Relaxed structures from a DFT study of interstitial Si near the interface of SiO2 on Si3N4

They can include metastable forms and reference structures, such as a clean host or a free molecule. Learned potentials proposed many of the starting structures, and made any amorphous part.

A periodic cell (H22N162O150Si195), relaxed in HSE06:
529
Lattice="11.3 11.3 0 -11.3 11.3 0 0.0291 0.0511 25.4063" pbc="T T T"
O 6.296 10.129 0.119
O -5.004 10.152 0.14
Si -4.443 8.629 0.24
Si 6.857 8.607 0.227
N 1.778 6.451 0.343
Si -8.085 9.743 0.311
Si 3.206 9.711 0.283
O 10.475 10.575 0.339
N 1.796 17.779 0.348
O -2.293 5.901 0.363
N -0.593 7.877 0.443
O -0.811 10.595 0.361
O -2.246 17.142 0.354
N -0.581 19.162 0.437
Si -1.652 2.255 0.708
Si -1.671 13.546 0.718
O 5.001 5.902 0.789
N -7.112 8.379 0.815
N 4.188 8.351 0.791
O 4.979 17.229 0.805
N 1.673 9.254 0.872
O -0.224 14.251 0.949
N 1.674 20.58 0.879
O -0.198 2.947 0.951
Si 1.166 2.017 1.096
N 3.774 11.131 1.06
N -7.518 11.155 1.099
Si 1.148 13.332 1.07
Si -5.162 16.085 1.089
Si 6.117 16.113 1.094
N -2.989 3.102 1.291
Si -5.787 10.919 1.292
Si 5.507 10.905 1.262
N -3.003 14.392 1.312
Si 3.48 15.135 1.321
Si 3.486 3.83 1.359
Si -1.296 6.623 1.414
Si -1.279 17.9 1.408
N -5.024 12.34 1.649
N 6.273 12.332 1.603
O -8.74 13.846 1.725
O 2.556 13.849 1.678
N -6.203 14.812 1.749
N 5.09 14.816 1.716
N -4.678 7.967 1.825
N 6.623 7.956 1.817
N 9.271 12.18 1.842
Si -0.677 11.136 1.917
Si 10.619 11.127 1.896
N -2.032 12.178 1.869
N -0.098 5.521 2.012
Si 1.525 6.136 1.975
N -0.079 16.811 2.014
Si 1.536 17.444 1.972
Si -3.521 12.901 2.112
Si 7.777 12.901 2.068
N 0.678 0.88 2.24
N 0.673 12.199 2.236
N 2.724 16.27 2.33
N 2.718 4.973 2.354
N -4.19 5.293 2.436
Si -6.268 8.428 2.377
Si 5.028 8.41 2.359
N -4.18 16.583 2.429
Si 1.309 9.197 2.574
Si 1.312 20.507 2.579
Si 5.521 13.454 2.703
Si -3.265 3.9 2.797
N -6.09 10.064 2.805
N 5.197 10.052 2.777
Si -5.771 13.46 2.752
Si -3.257 15.198 2.82
N -2.149 7.13 2.895
H -1.02 9.056 2.944
N -0.308 9.775 2.876
Si -7.535 11.032 2.898
Si 3.751 11.02 2.863
Si -3.902 18.224 2.946
N -2.147 18.4 2.888
H -1.016 20.345 2.936
N -0.313 21.072 2.864
Si -3.901 6.938 2.955
N 1.485 7.55 3.076
N 1.488 18.856 3.071
N 7.073 13.848 3.398
N -4.216 13.855 3.443
Si -0.323 4.641 3.468
H 3.626 6.885 3.468
N -8.908 10.195 3.52
N 2.379 10.196 3.508
Si -0.309 15.926 3.468
H 3.641 18.193 3.495
N 4.307 12.566 3.604
N -1.816 3.876 3.739
N -6.889 7.511 3.7
N 4.407 7.485 3.681
N -6.981 12.573 3.66
N 0.887 14.735 3.747
N -1.799 15.152 3.747
Si 0.712 1.709 3.844
N 0.869 3.443 3.756
Si 0.708 13.009 3.85
Si 2.391 15.547 3.84
Si 2.375 4.253 3.868
H -1.565 1.91 4.121
H -1.57 13.177 4.143
N -0.833 1.301 4.45
Si -1.637 6.764 4.537
N -0.825 12.605 4.505
Si -1.638 18.017 4.528
N -0.138 6.028 4.646
N -4.459 7.418 4.573
N 6.828 7.375 4.571
N -0.125 17.312 4.644
N 2.414 5.683 4.743
Si 1.349 6.938 4.728
N 2.429 16.978 4.713
Si 1.362 18.233 4.715
N -9.331 12.46 4.911
N 1.974 12.458 4.898
N 3.421 3.54 5.018
N 3.458 14.839 4.973
N -2.85 5.602 5.115
Si -9.389 10.736 5.106
Si 1.894 10.737 5.101
Si -7.768 13.178 5.13
Si 3.54 13.173 5.076
N -2.852 16.854 5.116
Si -6.035 7.245 5.163
Si 5.246 7.204 5.153
H 7.448 13.774 5.17
H -3.889 13.761 5.284
Si -2.267 4.062 5.452
Si -2.261 15.319 5.468
N 0.337 10.457 5.713
N 0.343 21.732 5.672
N -2.026 7.839 5.849
Si 10.296 11.62 5.772
N -2.033 19.084 5.828
Si -3.498 6.898 5.92
Si -1.004 11.66 5.865
N 8.089 14.03 5.93
Si 3.339 16.309 5.935
Si -3.509 18.15 5.912
Si 3.302 5.01 5.979
N 4.871 5.669 6.026
N -3.222 14.022 6.016
N 4.891 17 6.003
N 1.858 7.725 6.211
N -8.203 10.176 6.246
N 3.085 10.162 6.227
N 8.939 10.683 6.249
N 1.895 19.019 6.189
H 5.593 10.678 6.302
H -0.467 5.056 6.374
N -2.359 10.736 6.384
H -0.424 16.294 6.351
N 5.068 8.282 6.541
H -5.719 10.71 6.48
N -6.196 8.313 6.561
N 4.223 12.837 6.633
N -1.091 15.588 6.635
N -1.13 4.343 6.653
N -7.111 12.864 6.711
Si 3.361 8.543 6.786
Si -7.912 8.554 6.785
Si -1.981 9.124 6.938
Si 4.342 11.132 6.901
Si -1.994 20.389 6.871
Si -7.003 11.163 7.004
N -0.569 0.867 7.311
N 2.312 16.487 7.341
N 2.267 5.213 7.385
N -4.272 6.597 7.394
Si 0.39 10.668 7.417
N -0.539 12.162 7.412
Si -5.496 16.579 7.438
Si 5.822 16.607 7.411
N -4.291 17.864 7.386
Si 0.359 21.96 7.378
Si 7.489 13.807 7.513
Si -3.792 13.798 7.626
N 6.093 14.876 7.593
N 7.705 9.173 7.717
Si 8.008 10.905 7.719
N -5.214 14.857 7.694
Si 1.867 18.111 7.716
Si 1.82 6.84 7.756
Si 6.339 8.145 7.831
N -3.546 9.193 7.837
Si -4.929 8.18 7.876
Si -3.239 10.935 7.913
N 6.828 12.176 7.854
N -0.537 20.597 7.926
N -0.506 9.319 7.992
N -4.462 12.19 8.007
Si 4.721 13.864 8.013
N -9.672 11.535 8.148
Si -6.626 13.885 8.12
Si -1.051 3.829 8.241
N 1.659 11.527 8.19
Si -1.008 15.085 8.226
N 0.574 3.184 8.268
N 3.167 7.735 8.325
N 0.623 14.449 8.254
N 3.193 19.021 8.305
Si 0.524 1.519 8.409
N -2.372 2.743 8.486
Si 0.548 12.801 8.525
Si 1.935 4.1 8.633
N 4.29 10.831 8.624
N -2.307 14.005 8.556
Si 1.988 15.365 8.581
N -7.086 10.878 8.729
N 4.899 5.564 8.842
N 3.316 14.404 8.818
N 4.944 16.88 8.829
N -8.054 14.428 8.894
N 0.609 18.268 8.895
N 0.592 7.02 8.975
N 8.887 11.186 9.167
Si 5.714 11.678 9.176
Si -5.64 11.716 9.281
Si 0.244 19.911 9.268
Si 4.301 7.042 9.429
Si -6.968 7.055 9.411
N 5.642 8.148 9.444
Si 0.275 8.673 9.357
Si -8.716 10.993 9.444
Si 2.696 10.953 9.396
N -2.366 11.227 9.378
N -5.65 8.188 9.48
N -1.076 16.198 9.527
N -1.097 4.905 9.576
Si 9.399 12.789 9.562
N 5.18 13.186 9.619
H -6.04 16.308 9.606
H 5.309 16.323 9.592
N -6.241 13.198 9.74
Si -1.844 12.846 9.777
N 1.742 9.597 9.931
N 1.679 20.866 9.855
N -0.227 1.305 9.964
H -1.99 4.979 10.039
N 1.716 16.139 10.097
Si 0.255 17.053 10.138
N 1.657 4.872 10.155
Si 0.213 5.801 10.203
N -0.115 12.679 10.168
H -1.848 16.036 10.157
N 6.488 10.662 10.27
Si 3.682 13.632 10.338
N -4.842 10.717 10.36
Si -7.78 13.628 10.432
N 2.632 12.258 10.604
Si 8.069 11.199 10.66
N -8.921 12.311 10.683
Si 5.925 9.136 10.813
Si -3.291 11.33 10.822
N -0.422 19.981 10.844
N -0.373 8.793 10.946
Si -5.419 9.19 10.868
N 8.422 12.905 10.949
N 3.839 6.514 11.014
H -2.501 7.181 11.047
N -3.004 13.044 11.018
N 3.847 17.815 10.969
H -2.535 18.336 10.962
Si 2.876 5.064 11.327
Si 2.931 16.348 11.26
Si 0.617 0.89 11.371
Si 1.048 12.281 11.41
Si 1.13 20.531 11.44
Si 1.186 9.318 11.531
N 3.748 14.837 11.6
N -7.741 14.816 11.722
Si -1.365 18.826 11.697
N -0.156 6.344 11.835
Si -1.332 7.655 11.801
N -0.157 17.557 11.762
O 7.123 8.778 11.885
N -6.859 9.144 11.878
N 4.55 9.13 11.89
O -4.237 8.874 11.976
N 8.75 10.805 12.215
Si -7.573 7.621 12.262
Si 3.773 7.64 12.312
N -10.453 10.688 12.251
N 2.061 8.094 12.444
N 0.973 10.797 12.36
N 2.004 19.341 12.385
N -2.766 11.079 12.463
Si 9.066 12.527 12.465
N -0.538 1.653 12.591
Si -2.69 12.905 12.7
O 1.134 13.313 12.682
O 2.201 16.764 12.658
O 2.199 5.483 12.755
O 5.767 16.072 12.762
Si 1.139 6.691 12.919
Si 1.102 17.928 12.863
Si 7.511 9.957 12.981
N 6.148 11.079 13.003
O -5.775 15.924 13.039
Si -3.964 10.078 13.089
N -5.413 11.057 13.091
Si 4.612 14.95 13.12
N -1.488 13.867 13.206
Si -6.818 10.149 13.314
Si 4.712 10.201 13.262
Si -6.996 14.856 13.319
N -1.732 19.431 13.259
N -1.709 8.287 13.356
O 3.377 11.073 13.404
H -1.189 9.14 13.534
O -8.173 10.991 13.535
H -1.121 20.202 13.504
O 8.008 13.007 13.629
O 5.361 13.605 13.613
N -6.658 7 13.668
O -3.93 13.236 13.712
O -6.507 13.385 13.716
Si 0.002 13.917 13.699
Si -5.248 5.983 13.803
N 4.644 7.025 13.752
Si -9.742 10.711 13.793
Si 1.831 10.834 13.843
O -3.839 6.819 13.861
Si 6.487 12.489 13.922
Si -5.332 17.199 13.944
O -3.895 18.014 13.88
Si 0.057 1.911 14.15
Si -5.262 12.445 14.056
O 1.091 3.135 14.259
O 0.803 15.172 14.329
O 3.596 15.474 14.32
O 0.737 18.155 14.439
O 0.803 6.934 14.493
Si -2.925 8.013 14.539
Si -2.908 19.193 14.479
N 7.61 9.434 14.626
O -10.429 11.891 14.614
O 3.438 3.929 14.686
N -3.817 9.483 14.704
O 1.417 9.527 14.744
O 1.267 20.705 14.672
N -6.559 9.442 14.881
N 4.903 9.538 14.862
O -1.11 2.143 15.226
Si -6.865 7.814 15.174
Si 4.522 7.925 15.224
Si 2.218 15.194 15.151
O 6.206 16.421 15.181
O -0.025 12.873 15.316
Si 1.497 8.062 15.44
O 6.395 11.845 15.429
O -5.133 16.458 15.379
Si 1.417 19.284 15.404
Si 2.142 3.346 15.484
O -5.219 11.773 15.55
Si 1.634 12.318 15.538
Si -5.167 10.123 15.642
Si 6.33 10.201 15.592
O 2.512 13.668 15.61
O 2.94 18.857 15.684
O 3.031 7.724 15.785
O -2.179 18.979 15.907
O -2.274 7.738 16
O -5.795 7.279 16.285
O -8.931 13.203 16.253
O 5.588 7.401 16.354
O 1.758 16.096 16.457
O 1.434 4.372 16.558
Si -5.057 5.864 16.606
Si -1.096 1.945 16.822
O -0.86 16.983 16.847
Si -5.002 17.284 16.753
O -0.895 5.747 16.89
O 0.783 8.098 16.88
Si -0.76 13.124 16.853
O 0.803 19.472 16.883
O -2.355 13.047 16.976
Si -2.135 6.711 17.245
O -5.249 9.802 17.235
O 6.213 9.968 17.203
O 8.737 12.748 17.208
Si -2.013 18.051 17.219
O 0.069 0.937 17.274
O -3.591 5.996 17.268
O -0.205 14.544 17.272
Si 0.361 16.047 17.338
O -9.351 10.542 17.436
Si -9.626 12.171 17.353
O -3.507 17.422 17.363
Si 0.111 4.636 17.489
O -0.795 3.315 17.591
O 5.384 16.266 17.591
Si 1.509 11.699 17.714
O -0.104 11.979 17.79
O -5.833 16.454 17.823
O 1.946 10.194 18.057
Si 1.213 20.519 18.071
Si 1.115 8.834 18.281
Si -3.259 13.063 18.346
O -4.309 11.875 18.381
O 4.684 14.006 18.374
O -6.661 14.114 18.394
O -4.045 14.476 18.446
Si -5.434 10.749 18.535
Si 5.854 10.714 18.6
O 2.283 12.78 18.632
Si 7.957 13.045 18.578
O 7.263 14.506 18.559
O -1.615 18.784 18.623
O -1.873 7.318 18.742
O 4.385 11.38 18.726
O -6.852 11.498 18.657
O -9.039 12.804 18.724
Si -5.486 15.173 18.726
Si 5.783 15.155 18.673
O -0.203 20.97 18.723
O -0.309 9.345 18.822
O 6.819 11.963 18.77
O 0.583 16.391 18.883
O 0.498 5.049 18.995
Si -7.476 12.913 19.107
Si 3.83 12.855 19.101
O 2.1 19.69 19.177
O 1.957 7.893 19.271
Si -1.312 20.107 19.53
Si -1.49 8.624 19.634
O -2.26 12.771 19.579
O -2.833 9.486 19.776
O 8.562 9.519 19.763
O 9.007 12.797 19.77
O 6.037 9.751 19.894
O -5.308 9.918 19.924
O 5.743 15.956 20.068
O -5.475 15.786 20.216
O 3.848 17.873 20.198
O 3.849 6.353 20.32
Si 0.752 16.26 20.48
Si 2.513 18.771 20.467
Si 0.703 4.799 20.577
Si 2.493 7.19 20.625
O 3.867 13.324 20.646
O 1.831 3.648 20.72
O -7.38 13.273 20.675
O 1.844 15.084 20.688
Si 7.359 9.756 20.836
Si -3.99 9.845 20.857
O 1.334 17.723 20.909
Si 4.853 16.897 21.033
O -0.692 20.005 21.041
Si -2.31 12.256 21.119
Si 4.896 5.425 21.151
O 1.325 6.19 21.155
O -0.882 8.582 21.152
O -0.69 4.374 21.326
Si 8.928 12.219 21.277
O -0.628 15.835 21.27
O -3.637 11.341 21.424
O 7.642 11.227 21.503
O -1.074 11.269 21.474
Si -8.178 14.389 21.523
Si 3.131 14.502 21.474
O 10.218 11.307 21.595
O 2.859 8.31 21.745
O 2.873 19.751 21.716
O -2.273 13.664 21.918
O 4.027 15.789 21.885
O 4.036 4.342 21.998
O 5.829 6.367 22.045
O -5.497 6.492 21.964
O 7.238 8.606 21.967
O -4.111 8.726 22.022
Si -0.522 9.879 22.104
O 8.911 13.592 22.138
Si -0.467 21.215 22.131
O 1.079 10.133 22.249
Si -1.245 14.819 22.419
O 1.107 21.542 22.357
Si -1.307 3.442 22.531
O -8.69 13.627 22.823
O 2.664 13.764 22.808
Si 6.816 7.324 22.884
Si -4.514 7.388 22.877
Si 2.148 9.129 22.939
Si -9.114 9.202 22.964
O -0.002 13.971 22.985
O -0.055 2.605 23.094
O -3.223 6.485 23.283
O -3.175 17.766 23.306
O -1.181 9.526 23.526
O -1.169 20.736 23.5
O -2.005 15.563 23.646
Si 1.395 2.862 23.714
O -2.018 4.293 23.711
Si 1.412 14.243 23.679
O 1.451 15.921 23.741
O 1.462 4.539 23.763
O 1.223 8.114 23.796
O 1.278 19.445 23.799
O 3.66 6.497 24.01
O 3.166 9.791 24.031
O 3.673 17.84 24.008
O -8.089 9.833 24.063
Si -2.985 5.362 24.445
N -5.204 7.78 24.395
N 6.102 7.754 24.381
Si -2.949 16.617 24.437
Si 2.524 5.459 24.595
Si 2.532 16.807 24.584
H -1.768 13.103 24.755
H 9.549 13.106 24.752
O 1.498 13.198 24.914
O 1.529 1.835 24.957
O -4.396 4.779 25.032
O -4.367 16.046 25.027
Si 4.696 7.134 25.127
Si -6.609 7.168 25.144
Si -1.351 9.285 25.109
Si -1.351 20.554 25.092
O 3.35 4.21 25.215
O 3.344 15.536 25.18
O 8.431 8.856 25.339
Si 1.059 7.974 25.391
O -2.87 8.889 25.352
Si 1.074 19.298 25.391
